Simulation summary

monoclinic Ru₃Co₂Al₅ (C2/m) by DFT-PBE -> density 7.187 g/cc, ⟨dNN⟩ 2.523 Å, a-axis lattice constant 12.56 Å, cell length b 4.163 Å, cell parameter along the c axis 5.115 Å, β (conventional cell) 106.1 °
AlBP2 (R3m) by DFT-PBE -> density 2.560 g/cc, ⟨dNN⟩ 2.089 Å, a-axis lattice constant 3.536 Å, cell parameter along the c axis 17.92 Å, average distance from the Al site to its 4 nearest neighbors 2.301 Å
orthorhombic K₂Au₂I₃Br₃ (Fmm2) by DFT-PBE -> density 4.511 g/cc, ⟨dNN⟩ 2.770 Å, a-axis lattice constant 11.63 Å, cell length b 11.78 Å, cell parameter along the c axis 11.73 Å, mean first-shell distance at the Br site 2.495 Å
In4PAs2Sb (Pmm2) by DFT-PBE -> density 5.207 g/cc, ⟨dNN⟩ 2.658 Å, a-axis lattice constant 4.409 Å, cell length b 8.852 Å, cell parameter along the c axis 6.224 Å, average distance from the In site to its 4 nearest neighbors 2.705 Å